Relaxed structures from a DFT study of an adlayer of MeCp on Si-terminated HfSi(210) (axes b < c < a)

They can include metastable forms and reference structures, such as a clean host or a free molecule. Learned potentials proposed many of the starting structures, and made any amorphous part.

A slab (C42H49Hf48Si48), relaxed in rev-vdW-DF2 with the first 40 atoms held:
187
Lattice="14.6273 0 0 -0.3528 14.6231 0 0 0 25" pbc="T T F"
Si 0.354 1.42 6
Si 6.852 2.216 6
Si 11.236 5.076 6
Si 3.107 5.872 6
Si 7.491 8.732 6
Si 13.99 9.527 6
Si 3.746 12.387 6
Si 10.244 13.183 6
Hf 12.425 0.544 6.156
Hf 2.293 3.295 6.156
Hf 8.68 4.2 6.156
Hf 13.176 6.951 6.156
Hf 4.935 7.856 6.156
Hf 9.431 10.607 6.156
Hf 1.19 11.512 6.156
Hf 5.686 14.262 6.156
Hf 9.094 0.878 6.669
Hf 13.59 3.629 6.669
Hf 5.349 4.534 6.669
Hf 9.845 7.285 6.669
Hf 1.604 8.19 6.669
Hf 6.1 10.94 6.669
Hf 12.486 11.846 6.669
Hf 2.355 14.596 6.669
Si 4.535 1.957 6.825
Si 11.034 2.753 6.825
Si 0.79 5.613 6.825
Si 7.289 6.409 6.825
Si 11.673 9.269 6.825
Si 3.543 10.065 6.825
Si 7.928 12.925 6.825
Si -0.201 13.721 6.825
Si 4.901 0.217 8.543
Si 9.285 3.077 8.543
Si 1.156 3.873 8.543
Si 5.54 6.732 8.543
Si 12.038 7.528 8.543
Si 1.795 10.388 8.543
Si 8.293 11.184 8.543
Si 12.677 14.044 8.543
Hf 0.353 1.296 8.736
Hf 2.996 5.86 8.738
Hf 7.48 8.621 8.742
Hf 10.13 13.169 8.745
Hf 6.749 2.193 8.752
Hf 11.219 4.972 8.764
Hf 13.885 9.502 8.765
Hf 3.732 12.284 8.754
Hf 11.691 1.623 9.202
Hf 3.397 2.584 9.208
Hf 7.928 5.28 9.198
Hf 14.277 6.226 9.203
Hf 4.192 8.94 9.199
Hf 10.528 9.892 9.208
Hf 0.439 12.591 9.188
Hf 6.786 13.541 9.206
Si 13.505 3.608 9.329
Si 5.346 4.436 9.412
Si 6.003 10.934 9.406
Si 12.478 11.753 9.409
Si 9.123 0.776 9.462
Si 9.734 7.3 9.468
Si 1.625 8.081 9.472
Si 2.254 14.613 9.458
Hf 4.848 0.275 11.182
Hf 9.344 3.043 11.165
Hf 1.076 3.934 11.167
Hf 5.581 6.663 11.178
Hf 11.975 7.568 11.173
Hf 1.836 10.335 11.168
Hf 8.209 11.251 11.176
Hf 12.739 13.97 11.182
Si 7.455 1.1 11.297
Si 13.875 1.943 11.304
Si 3.659 4.757 11.286
Si -0.046 8.401 11.332
Si 6.34 9.271 11.295
Si 10.794 12.078 11.315
Si 2.615 12.945 11.284
Si 10.104 5.65 11.38
Hf 12.369 4.268 11.58
Si 11.569 1.7 11.909
Si 3.388 2.467 11.937
Hf 5.989 3.283 11.904
Si 7.804 5.238 11.904
Si 4.042 8.939 11.917
Si 10.539 9.763 11.926
Hf 13.143 10.616 11.895
Hf 4.857 11.58 11.889
Si 0.328 12.545 11.895
Si 6.761 13.446 11.937
Si 14.22 6.098 11.95
Hf 1.436 0.581 12.225
Hf 8.527 7.933 12.201
Hf 9.452 14.287 12.228
Hf 2.252 6.893 12.262
H 7.481 2.568 13.784
H 13.451 9.206 13.764
H 3.807 12.623 13.806
H 9.607 2.898 14.085
H 4.307 5.368 14.133
C 6.462 2.743 14.155
H 1.808 4.413 14.248
C 3.411 5.974 14.246
H 6.209 7.088 14.23
H 11.631 7.935 14.23
H 6.791 9.726 14.249
C 13.436 10.231 14.203
C 4.486 11.844 14.212
H 13.179 2.3 14.252
C 2.082 5.463 14.31
C 7.205 7.524 14.271
C 7.51 8.91 14.288
H 11.065 12.416 14.271
C 10.368 13.249 14.319
C 2.545 0.306 14.422
H 5.727 0.625 14.388
C 8.429 6.811 14.434
H 1.026 10.614 14.442
H 8.354 12.264 14.388
H 1.319 12.873 14.38
C 8.955 13.171 14.377
C 1.175 13.948 14.355
H 13.583 14.103 14.424
C -0.084 14.613 14.385
C 10.729 14.616 14.438
H 3.612 0.123 14.474
H 12.093 0.379 14.51
C 0.503 1.39 14.508
C 1.912 1.577 14.513
H 8.547 5.735 14.537
C 3.347 7.371 14.474
C 9.496 7.743 14.548
C 8.912 9.043 14.458
C 8.451 14.5 14.512
C 9.902 0.779 14.575
H 14.487 3.449 14.587
C 1.197 6.54 14.611
H 4.185 8.056 14.558
H 9.433 9.989 14.569
H 3.017 10.182 14.581
H 7.768 0.17 14.658
C 5.685 1.664 14.719
H 2.436 2.516 14.666
H 13.839 5.65 14.658
H 11.082 6.306 14.698
C 1.983 7.723 14.654
C 14.112 2.442 14.818
C 0.019 10.729 14.841
H 6.236 13.119 14.847
C 9.85 2.234 14.937
C 6.141 3.915 14.937
H 6.633 4.882 14.868
C 10.914 7.381 14.857
H 1.585 8.703 14.903
C 3.934 10.68 14.875
H 13.887 7.399 15.001
H 11.326 10.277 15.003
C 5.644 12.223 15.001
C 14.425 6.45 15.133
C 12.361 10.583 15.113
H 10.826 2.568 15.319
H 9.09 2.414 15.711
C 4.909 2.176 15.751
H 13.865 2.415 15.893
C 5.182 3.569 15.893
H 11.162 7.62 15.905
C 4.768 10.331 15.923
C 5.832 11.292 16.012
C 14.314 11.406 16.002
H 14.466 6.241 16.216
C 12.886 11.325 16.153
H 4.202 1.614 16.361
H 4.647 9.47 16.582
H 1.674 11.897 16.69
H 3.492 4.582 16.794
C 4.582 4.471 16.925
H 5.021 5.479 16.882
H 7.596 10.4 16.896
C 6.935 11.275 17.024
H 12.317 11.766 16.973
C 0.622 12.082 16.956
H 7.557 12.179 16.954
H 0.469 13.174 16.98
H 4.744 4.074 17.94
H 6.534 11.22 18.049
H 0.465 11.715 17.983

A slab (C42H49Hf48Si48), relaxed in rev-vdW-DF2 with the first 40 atoms held:
187
Lattice="14.6273 0 0 -0.3528 14.6231 0 0 0 25" pbc="T T F"
Si 0.354 1.42 6
Si 6.852 2.216 6
Si 11.236 5.076 6
Si 3.107 5.872 6
Si 7.491 8.732 6
Si 13.99 9.527 6
Si 3.746 12.387 6
Si 10.244 13.183 6
Hf 12.425 0.544 6.156
Hf 2.293 3.295 6.156
Hf 8.68 4.2 6.156
Hf 13.176 6.951 6.156
Hf 4.935 7.856 6.156
Hf 9.431 10.607 6.156
Hf 1.19 11.512 6.156
Hf 5.686 14.262 6.156
Hf 9.094 0.878 6.669
Hf 13.59 3.629 6.669
Hf 5.349 4.534 6.669
Hf 9.845 7.285 6.669
Hf 1.604 8.19 6.669
Hf 6.1 10.94 6.669
Hf 12.486 11.846 6.669
Hf 2.355 14.596 6.669
Si 4.535 1.957 6.825
Si 11.034 2.753 6.825
Si 0.79 5.613 6.825
Si 7.289 6.409 6.825
Si 11.673 9.269 6.825
Si 3.543 10.065 6.825
Si 7.928 12.925 6.825
Si -0.201 13.721 6.825
Si 4.901 0.217 8.543
Si 9.285 3.077 8.543
Si 1.156 3.873 8.543
Si 5.54 6.732 8.543
Si 12.038 7.528 8.543
Si 1.795 10.388 8.543
Si 8.293 11.184 8.543
Si 12.677 14.044 8.543
Hf 0.348 1.298 8.733
Hf 11.218 4.974 8.749
Hf 2.991 5.863 8.732
Hf 10.133 13.17 8.734
Hf 6.748 2.191 8.753
Hf 7.464 8.635 8.773
Hf 13.892 9.501 8.767
Hf 3.725 12.282 8.767
Hf 11.677 1.626 9.191
Hf 3.392 2.578 9.203
Hf 7.926 5.278 9.191
Hf 14.279 6.231 9.206
Hf 4.208 8.939 9.185
Hf 10.532 9.899 9.185
Hf 0.439 12.598 9.204
Hf 6.79 13.542 9.21
Si 13.495 3.615 9.322
Si 5.338 4.433 9.389
Si 12.491 11.745 9.408
Si 9.114 0.77 9.465
Si 9.726 7.303 9.453
Si 1.63 8.082 9.482
Si 5.992 10.95 9.496
Si 2.25 14.618 9.474
Hf 4.848 0.271 11.191
Si 13.818 1.963 11.248
Hf 9.308 3.038 11.159
Hf 1.061 3.926 11.159
Hf 5.584 6.653 11.158
Hf 11.964 7.566 11.158
Hf 1.843 10.335 11.197
Hf 8.23 11.228 11.19
Hf 12.723 13.975 11.176
Si 7.444 1.08 11.333
Si 3.649 4.748 11.261
Si 10.093 5.63 11.31
Si -0.045 8.394 11.335
Si 10.803 12.072 11.257
Si 2.614 12.964 11.316
Si 6.381 9.258 11.421
Hf 12.352 4.275 11.575
Hf 5.977 3.284 11.843
Si 11.524 1.716 11.898
Si 3.38 2.445 11.921
Si 7.789 5.245 11.906
Si 4.047 8.856 11.864
Si 10.522 9.783 11.887
Hf 13.146 10.618 11.9
Si 0.32 12.591 11.931
Si 6.739 13.386 11.912
Si 14.213 6.099 11.964
Hf 1.333 0.676 12.248
Hf 9.444 14.271 12.182
Hf 2.259 6.842 12.326
Hf 8.633 7.85 12.26
Hf 4.786 11.525 12.316
H 7.298 3.162 13.81
H 12.797 8.846 13.875
H 2.775 13.207 13.948
H 3.873 4.687 14.001
H 2.306 10.576 13.962
H 6.228 0.745 14.079
H 14.054 3.785 14.078
H 0.73 9.418 14.14
H 9.059 11.899 14.121
H 11.58 12.826 14.053
C 6.269 2.988 14.172
H 10.186 4.826 14.186
C 3.203 5.514 14.208
C 13.172 9.833 14.16
C 3.261 11.051 14.172
C 3.491 12.447 14.211
C 9.349 12.941 14.217
C 10.684 13.429 14.17
C 14.546 0.377 14.327
H 12.817 2.551 14.33
H 9.33 2.714 14.339
H 1.211 4.52 14.294
H 13.207 14.548 14.292
C 10.985 0.196 14.423
C 0.206 1.772 14.404
C 1.8 5.427 14.357
C 7.521 8.052 14.447
H 6.468 8.313 14.441
C 8.609 8.97 14.446
H 11.837 0.854 14.549
C 1.617 1.892 14.513
H 11.473 6.009 14.547
C 8.067 6.742 14.502
C 9.486 6.839 14.542
C 3.579 6.852 14.463
H 4.599 7.225 14.467
C 9.813 8.217 14.491
C -0.078 10.042 14.507
H 8.534 10.048 14.458
C 8.49 14.048 14.498
C 0.777 14.273 14.472
C 2.187 0.595 14.563
C 9.644 0.592 14.643
C 5.881 1.649 14.575
H 2.189 2.806 14.637
C 13.828 2.859 14.633
H 7.508 5.816 14.588
H 13.754 6.693 14.617
H 10.817 8.621 14.574
C 4.46 10.413 14.598
C 4.817 12.669 14.64
H 0.834 13.195 14.581
H 3.245 0.41 14.707
H 7.422 14.002 14.676
C 10.439 5.715 14.787
C 1.293 6.693 14.761
C 2.4 7.589 14.777
H 4.593 9.35 14.769
H 5.264 13.64 14.832
C 12.413 10.774 14.94
C 5.412 11.413 14.934
H 11.326 10.824 14.991
C 9.256 1.949 15.133
H 2.367 8.621 15.111
C 5.709 3.871 15.168
H 5.838 4.951 15.217
C -0.071 6.899 15.346
C -0.009 11.075 15.444
H 8.233 1.965 15.528
H 7.475 11.807 15.522
C 5.077 1.749 15.701
H 13.797 3.115 15.707
H 14.421 7.917 15.726
C 13.299 11.534 15.719
H 10.407 5.416 15.849
C 6.6 11.22 15.821
H 9.946 2.261 15.933
H 6.885 10.166 15.906
H 0.902 11.464 15.902
C 4.95 3.128 16.064
H 4.62 0.923 16.247
H 14.421 6.195 16.184
H 13.492 13.513 16.587
C 12.927 12.577 16.729
H 11.855 12.817 16.685
H 6.326 11.563 16.833
H 3.039 3.525 16.997
C 4.118 3.666 17.186
H 4.288 4.743 17.326
H 13.148 12.227 17.751
H 4.342 3.158 18.138

A slab (C42H49Hf48Si48), relaxed in rev-vdW-DF2 with the first 40 atoms held:
187
Lattice="14.6273 0 0 -0.3528 14.6231 0 0 0 25" pbc="T T F"
Si 0.354 1.42 6
Si 6.852 2.216 6
Si 11.236 5.076 6
Si 3.107 5.872 6
Si 7.491 8.732 6
Si 13.99 9.527 6
Si 3.746 12.387 6
Si 10.244 13.183 6
Hf 12.425 0.544 6.156
Hf 2.293 3.295 6.156
Hf 8.68 4.2 6.156
Hf 13.176 6.951 6.156
Hf 4.935 7.856 6.156
Hf 9.431 10.607 6.156
Hf 1.19 11.512 6.156
Hf 5.686 14.262 6.156
Hf 9.094 0.878 6.669
Hf 13.59 3.629 6.669
Hf 5.349 4.534 6.669
Hf 9.845 7.285 6.669
Hf 1.604 8.19 6.669
Hf 6.1 10.94 6.669
Hf 12.486 11.846 6.669
Hf 2.355 14.596 6.669
Si 4.535 1.957 6.825
Si 11.034 2.753 6.825
Si 0.79 5.613 6.825
Si 7.289 6.409 6.825
Si 11.673 9.269 6.825
Si 3.543 10.065 6.825
Si 7.928 12.925 6.825
Si -0.201 13.721 6.825
Si 4.901 0.217 8.543
Si 9.285 3.077 8.543
Si 1.156 3.873 8.543
Si 5.54 6.732 8.543
Si 12.038 7.528 8.543
Si 1.795 10.388 8.543
Si 8.293 11.184 8.543
Si 12.677 14.044 8.543
Hf 0.353 1.296 8.731
Hf 6.748 2.194 8.749
Hf 2.994 5.864 8.739
Hf 7.48 8.622 8.742
Hf 10.132 13.167 8.744
Hf 11.219 4.972 8.761
Hf 13.885 9.502 8.768
Hf 3.728 12.285 8.757
Hf 11.687 1.623 9.203
Hf 3.397 2.583 9.21
Hf 7.928 5.279 9.191
Hf 14.279 6.228 9.204
Hf 4.195 8.94 9.206
Hf 10.529 9.89 9.208
Hf 0.44 12.593 9.194
Hf 6.784 13.538 9.2
Si 13.502 3.611 9.325
Si 5.341 4.439 9.407
Si 6 10.938 9.414
Si 12.479 11.751 9.414
Si 9.123 0.773 9.455
Si 9.733 7.297 9.464
Si 1.625 8.085 9.477
Si 2.253 14.613 9.466
Hf 4.851 0.282 11.177
Hf 9.342 3.036 11.161
Hf 1.071 3.935 11.162
Hf 5.587 6.658 11.176
Hf 11.976 7.566 11.174
Hf 1.846 10.342 11.186
Hf 8.217 11.247 11.175
Hf 12.733 13.971 11.182
Si 7.46 1.096 11.286
Si 13.857 1.951 11.274
Si 3.652 4.755 11.294
Si -0.044 8.407 11.339
Si 6.355 9.271 11.293
Si 10.796 12.074 11.312
Si 2.617 12.961 11.313
Si 10.103 5.641 11.368
Hf 12.369 4.271 11.579
Si 11.561 1.706 11.919
Si 3.369 2.458 11.938
Hf 5.973 3.27 11.876
Si 7.799 5.206 11.889
Si 4.065 8.956 11.929
Si 10.527 9.756 11.928
Hf 13.139 10.615 11.908
Hf 4.858 11.581 11.918
Si 0.326 12.549 11.905
Si 6.785 13.441 11.912
Si 14.228 6.1 11.953
Hf 1.391 0.601 12.226
Hf 8.531 7.895 12.185
Hf 9.452 14.287 12.231
Hf 2.267 6.909 12.254
H 7.372 2.503 13.715
H 13.386 9.187 13.779
H 4.577 13.245 13.903
C 6.362 2.673 14.118
H 9.485 2.861 14.163
H 14.518 3.675 14.234
H 4.362 5.464 14.162
H 6.214 6.955 14.17
C 7.205 7.402 14.23
H 11.623 7.868 14.245
H 6.764 9.595 14.209
C 13.341 10.206 14.228
C 4.569 12.192 14.199
C 0.035 0.218 14.313
H 13.134 2.569 14.269
H 1.896 4.473 14.325
C 2.142 5.531 14.345
C 3.46 6.064 14.261
C 7.492 8.789 14.266
H 2.368 11.804 14.263
H 8.652 12.085 14.308
H 11.294 12.618 14.253
C 9.104 13.074 14.34
C 10.495 13.352 14.303
H 13.295 14.45 14.294
H 5.665 0.547 14.358
C 0.424 1.584 14.428
C 8.437 6.703 14.402
C 3.371 7.466 14.447
C 0.847 14.032 14.388
C 11.002 0.128 14.467
C 2.324 0.265 14.499
C 1.842 1.603 14.52
H 8.567 5.627 14.492
C 9.488 7.648 14.544
H 4.194 8.173 14.519
C 8.888 8.94 14.463
H 0.83 12.951 14.471
C 8.41 14.311 14.52
C 9.726 0.733 14.619
H 11.938 0.664 14.573
C 1.236 6.601 14.609
C 2.002 7.799 14.609
H 9.391 9.891 14.595
H 0.905 10.57 14.61
C 3.357 11.54 14.62
H 3.003 14.579 14.619
C 5.608 1.584 14.689
H 2.468 2.478 14.676
C 14.14 2.743 14.68
H 13.858 5.742 14.651
H 11.092 6.23 14.704
H 7.341 14.433 14.669
H 1.595 8.785 14.806
C 6.059 3.836 14.917
H 6.554 4.802 14.851
C 10.909 7.303 14.864
H 11.184 10.268 14.878
C -0.121 10.71 14.936
C 9.522 2.163 15.023
H 13.947 7.477 15.047
C 5.632 11.615 14.987
H 6.663 11.963 15.011
C 14.467 6.513 15.142
C 12.21 10.559 15.066
H 8.595 2.291 15.595
H 10.367 2.492 15.648
C 3.682 10.596 15.591
C 4.851 2.083 15.742
H 14.04 2.91 15.767
C 5.085 10.639 15.829
C 5.117 3.478 15.887
H 11.145 7.544 15.914
H 2.986 9.937 16.109
C 12.665 11.312 16.13
C 14.098 11.401 16.066
H -0.112 6.269 16.218
H 4.163 1.513 16.366
H 5.772 8.74 16.625
H 3.441 4.505 16.799
C 4.528 4.372 16.933
H 4.984 5.373 16.91
C 5.812 9.82 16.851
H 6.872 10.103 16.916
H 12.044 11.768 16.903
H 1.401 11.975 16.851
C 0.332 12.119 17.059
H 0.136 13.205 17.056
H 5.364 9.953 17.848
H 4.678 3.955 17.941
H 0.133 11.762 18.082

A slab (C42H49Hf48Si48), relaxed in rev-vdW-DF2 with the first 40 atoms held:
187
Lattice="14.6273 0 0 -0.3528 14.6231 0 0 0 25" pbc="T T F"
Si 0.354 1.42 6
Si 6.852 2.216 6
Si 11.236 5.076 6
Si 3.107 5.872 6
Si 7.491 8.732 6
Si 13.99 9.527 6
Si 3.746 12.387 6
Si 10.244 13.183 6
Hf 12.425 0.544 6.156
Hf 2.293 3.295 6.156
Hf 8.68 4.2 6.156
Hf 13.176 6.951 6.156
Hf 4.935 7.856 6.156
Hf 9.431 10.607 6.156
Hf 1.19 11.512 6.156
Hf 5.686 14.262 6.156
Hf 9.094 0.878 6.669
Hf 13.59 3.629 6.669
Hf 5.349 4.534 6.669
Hf 9.845 7.285 6.669
Hf 1.604 8.19 6.669
Hf 6.1 10.94 6.669
Hf 12.486 11.846 6.669
Hf 2.355 14.596 6.669
Si 4.535 1.957 6.825
Si 11.034 2.753 6.825
Si 0.79 5.613 6.825
Si 7.289 6.409 6.825
Si 11.673 9.269 6.825
Si 3.543 10.065 6.825
Si 7.928 12.925 6.825
Si -0.201 13.721 6.825
Si 4.901 0.217 8.543
Si 9.285 3.077 8.543
Si 1.156 3.873 8.543
Si 5.54 6.732 8.543
Si 12.038 7.528 8.543
Si 1.795 10.388 8.543
Si 8.293 11.184 8.543
Si 12.677 14.044 8.543
Hf 0.349 1.298 8.73
Hf 6.747 2.195 8.747
Hf 2.994 5.864 8.732
Hf 10.132 13.168 8.746
Hf 11.217 4.974 8.758
Hf 7.468 8.634 8.767
Hf 13.891 9.501 8.775
Hf 3.723 12.284 8.762
Hf 11.684 1.624 9.182
Hf 3.393 2.575 9.2
Hf 7.931 5.278 9.185
Hf 14.281 6.231 9.208
Hf 4.206 8.938 9.177
Hf 10.53 9.896 9.205
Hf 0.437 12.592 9.202
Hf 6.789 13.545 9.199
Si 13.497 3.617 9.321
Si 5.339 4.434 9.386
Si 12.483 11.748 9.418
Si 9.116 0.774 9.452
Si 9.73 7.302 9.465
Si 1.63 8.082 9.488
Si 5.989 10.955 9.485
Si 2.246 14.618 9.47
Hf 4.839 0.267 11.171
Si 13.835 1.963 11.236
Hf 9.316 3.035 11.164
Hf 1.072 3.921 11.162
Hf 5.589 6.655 11.159
Hf 11.978 7.569 11.172
Hf 1.849 10.337 11.191
Hf 8.221 11.248 11.188
Hf 12.734 13.979 11.18
Si 7.428 1.083 11.294
Si 3.656 4.732 11.257
Si 10.793 12.092 11.315
Si 2.612 12.965 11.311
Si 10.102 5.636 11.358
Si -0.032 8.402 11.366
Si 6.363 9.281 11.376
Hf 12.367 4.277 11.576
Hf 5.978 3.284 11.835
Si 11.546 1.712 11.878
Si 3.364 2.426 11.925
Si 7.791 5.214 11.887
Si 4.051 8.871 11.858
Si 10.522 9.769 11.918
Hf 13.153 10.63 11.91
Si 0.335 12.578 11.933
Si 6.714 13.395 11.892
Si 14.24 6.099 11.968
Hf 8.578 7.875 12.222
Hf 9.415 14.333 12.17
Hf 1.319 0.655 12.281
Hf 2.299 6.836 12.323
Hf 4.779 11.545 12.313
H 7.025 2.386 13.69
H 13.073 9.037 13.822
H 9.082 2.964 13.919
H 2.644 13.107 13.919
H 4.125 4.795 14.034
H 11.695 7.062 14.02
H 2.394 10.459 13.975
H 12.849 2.653 14.09
C 6.144 2.875 14.162
C 3.384 5.569 14.216
C 13.312 10.034 14.214
C 3.304 11.012 14.192
C 3.424 12.419 14.194
H 13.113 14.509 14.214
C 14.457 0.325 14.294
H 4.803 1.084 14.323
H 14.187 3.802 14.291
H 1.465 4.432 14.254
C 1.984 5.38 14.336
H 6.478 6.672 14.258
C 7.415 7.216 14.314
H 6.795 9.355 14.283
H 8.543 12.259 14.268
H 11.191 12.817 14.269
C 8.989 13.246 14.305
C 10.378 13.531 14.315
C 10.876 0.309 14.439
C 0.147 1.713 14.407
C 8.704 6.623 14.42
C 7.586 8.621 14.362
C 8.287 14.489 14.408
C 9.597 0.916 14.508
H 8.929 5.56 14.466
C 3.65 6.934 14.464
H 4.63 7.396 14.489
C 8.972 8.888 14.526
H 11.258 10.87 14.547
C 0.665 14.194 14.484
H 7.21 14.621 14.49
C 2.088 0.489 14.646
H 11.807 0.848 14.565
C 1.552 1.8 14.582
C 13.799 2.828 14.622
C 9.673 7.651 14.57
C 4.549 10.474 14.626
C 4.729 12.754 14.62
H 0.694 13.114 14.579
H 2.138 2.698 14.746
H 13.894 6.135 14.729
C 1.375 6.613 14.709
C 2.416 7.585 14.743
H 9.423 9.867 14.661
C 5.127 2.029 14.753
C 9.383 2.367 14.805
H 4.75 9.427 14.829
H 0.823 9.755 14.783
C 12.321 10.911 14.771
H 5.117 13.757 14.778
H 3.118 0.254 14.881
C 11.114 7.422 14.892
C -0.101 10.301 14.93
C 5.422 11.557 14.94
H 7.082 4.741 15.02
C 6.33 3.964 15.097
H 2.313 8.614 15.068
H 10.314 2.815 15.183
C -0.004 6.758 15.268
H 14.274 7.796 15.251
H 11.592 8.335 15.267
H 7.463 10.903 15.439
H 8.59 2.513 15.553
H 13.568 2.909 15.699
H 11.208 6.641 15.665
C 12.941 11.707 15.741
C 6.634 11.506 15.821
C 4.659 2.635 15.905
C 14.304 11.311 15.865
H 7.009 12.517 16.023
C 5.406 3.845 16.123
H 0.002 6.427 16.322
H 12.455 12.482 16.336
H 3.856 2.272 16.548
H 1.695 11.595 16.591
H 6.347 11.059 16.787
C 0.658 11.835 16.873
H 0.586 12.927 16.99
H 4.214 5.338 17.133
C 5.182 4.817 17.238
H 5.97 5.584 17.261
H 0.476 11.393 17.867
H 5.169 4.314 18.218

A slab (C48H56Hf48Si48), relaxed in rev-vdW-DF2 with the first 40 atoms held:
200
Lattice="14.6273 0 0 -0.3528 14.6231 0 0 0 25" pbc="T T F"
Si 0.354 1.42 6
Si 6.852 2.216 6
Si 11.236 5.076 6
Si 3.107 5.872 6
Si 7.491 8.732 6
Si 13.99 9.527 6
Si 3.746 12.387 6
Si 10.244 13.183 6
Hf 12.425 0.544 6.156
Hf 2.293 3.295 6.156
Hf 8.68 4.2 6.156
Hf 13.176 6.951 6.156
Hf 4.935 7.856 6.156
Hf 9.431 10.607 6.156
Hf 1.19 11.512 6.156
Hf 5.686 14.262 6.156
Hf 9.094 0.878 6.669
Hf 13.59 3.629 6.669
Hf 5.349 4.534 6.669
Hf 9.845 7.285 6.669
Hf 1.604 8.19 6.669
Hf 6.1 10.94 6.669
Hf 12.486 11.846 6.669
Hf 2.355 14.596 6.669
Si 4.535 1.957 6.825
Si 11.034 2.753 6.825
Si 0.79 5.613 6.825
Si 7.289 6.409 6.825
Si 11.673 9.269 6.825
Si 3.543 10.065 6.825
Si 7.928 12.925 6.825
Si -0.201 13.721 6.825
Si 4.901 0.217 8.543
Si 9.285 3.077 8.543
Si 1.156 3.873 8.543
Si 5.54 6.732 8.543
Si 12.038 7.528 8.543
Si 1.795 10.388 8.543
Si 8.293 11.184 8.543
Si 12.677 14.044 8.543
Hf 0.342 1.313 8.738
Hf 6.753 2.192 8.747
Hf 2.999 5.855 8.728
Hf 7.486 8.618 8.732
Hf 11.212 4.983 8.763
Hf 13.887 9.501 8.759
Hf 3.726 12.284 8.754
Hf 10.147 13.156 8.762
Hf 11.687 1.629 9.189
Hf 3.396 2.578 9.186
Hf 7.939 5.288 9.204
Hf 14.277 6.224 9.207
Hf 4.194 8.937 9.196
Hf 10.534 9.911 9.192
Hf 0.447 12.596 9.195
Hf 6.779 13.542 9.183
Si 13.482 3.634 9.409
Si 5.353 4.431 9.384
Si 6.003 10.924 9.376
Si 9.119 0.764 9.454
Si 9.742 7.318 9.485
Si 1.641 8.074 9.462
Si 12.504 11.74 9.48
Si 2.243 14.616 9.458
Hf 4.84 0.253 11.159
Si 13.84 1.968 11.247
Hf 9.337 3.035 11.152
Hf 1.09 3.921 11.183
Si 3.683 4.724 11.224
Hf 5.601 6.645 11.179
Hf 11.996 7.607 11.204
Hf 1.849 10.332 11.164
Hf 8.203 11.25 11.163
Hf 12.723 13.991 11.184
Si 7.438 1.088 11.278
Si 10.1 5.685 11.339
Si 0.001 8.378 11.271
Si 6.347 9.252 11.257
Si 2.595 12.947 11.323
Si 10.807 12.084 11.373
Hf 6.014 3.292 11.84
Hf 4.846 11.537 11.802
Si 11.534 1.617 11.898
Si 3.42 2.428 11.906
Hf 12.346 4.273 11.901
Si 4.029 8.892 11.919
Si 10.412 9.764 11.877
Si 0.297 12.533 11.888
Si 6.701 13.422 11.897
Si 7.842 5.252 11.956
Si 14.269 6.117 11.963
Hf 1.416 0.603 12.192
Hf 13.141 10.531 12.183
Hf 2.327 6.8 12.338
Hf 9.346 14.263 12.253
Hf 8.464 7.968 12.411
H 7.209 2.446 13.629
H 3.863 12.31 13.626
H 10.542 4.052 13.728
H 12.314 7.965 13.82
H 13.483 0.533 13.941
H 2.006 4.087 13.876
H 0.314 8.517 13.853
H 4.499 5.113 13.975
C 12.757 8.954 13.978
H 6.088 9.452 13.954
C 14.55 0.632 14.116
H 0.233 2.848 14.062
C 6.319 2.881 14.133
C 11.496 4.395 14.135
C 2.259 5.118 14.111
H 6.154 6.737 14.101
C 14.149 9.225 14.054
C 4.531 11.556 14.122
C 0.656 1.855 14.171
C 3.577 5.659 14.161
C 6.945 8.838 14.213
H 8.043 12.169 14.2
H 10.736 12.34 14.236
C 6.981 7.421 14.279
C 8.636 13.073 14.297
C 10.046 13.166 14.349
H 5.121 1.008 14.422
H 12.616 2.469 14.396
H 9.126 2.775 14.354
H 3.048 9.894 14.378
C 12.079 10.136 14.415
C 0.477 14.205 14.427
H 7.414 0.047 14.539
C 1.999 1.539 14.509
C 14.324 10.547 14.513
H 0.237 13.157 14.54
C 8.109 14.385 14.466
C 12.538 3.533 14.596
C 1.366 6.106 14.611
H 11.009 10.229 14.57
C 10.382 14.529 14.577
C 2.103 0.136 14.703
C 9.538 0.662 14.675
H 2.802 2.248 14.697
H 10.954 6.466 14.693
C 3.481 6.978 14.669
C 8.199 9.322 14.652
H 0.657 11.019 14.715
H 11.727 0.306 14.758
C 5.396 1.989 14.798
C 11.621 5.624 14.845
H 0.301 5.963 14.777
C 8.27 7.043 14.762
H 8.458 10.367 14.8
C 3.88 10.45 14.8
C 13.046 11.106 14.792
H 3.817 14.072 14.826
H 7.163 4.835 14.859
H 4.309 7.651 14.88
H 6.124 12.935 14.915
C 6.473 4.016 15.017
H 8.61 6.039 15.008
C 2.124 7.237 15.014
C 5.54 12.032 15.045
C 8.998 8.224 15.07
H 12.681 13.249 15.084
C 9.405 2.071 15.154
C 2.862 14.01 15.358
H 2.615 12.945 15.467
H 10.345 2.431 15.591
C 13.273 4.246 15.564
C 12.794 12.316 15.645
C 12.693 5.525 15.746
H 11.127 8.196 15.677
H 1.969 9.279 15.822
H 8.607 2.141 15.909
C 4.946 2.606 15.953
C 1.659 8.249 16.021
C 4.544 10.21 15.987
C 5.609 3.874 16.091
H 14.134 3.864 16.116
H 0.572 8.227 16.139
C 10.116 8.315 16.072
C 5.585 11.194 16.144
H 11.881 12.179 16.24
H 13.632 12.459 16.343
H 13.18 7.552 16.368
H 3.038 14.419 16.367
H 10.078 9.29 16.579
H 4.207 2.211 16.652
H 4.348 9.399 16.689
C 13.124 6.53 16.773
H 9.976 7.534 16.835
H 2.099 7.971 16.995
H 4.341 5.276 17.132
H 6.065 5.715 17.114
C 5.366 4.867 17.183
H 14.112 6.275 17.184
H 7.188 12.156 17.213
H 7.209 10.377 17.308
C 6.55 11.263 17.284
H 12.419 6.561 17.62
H 5.48 4.411 18.179
H 6.028 11.294 18.255
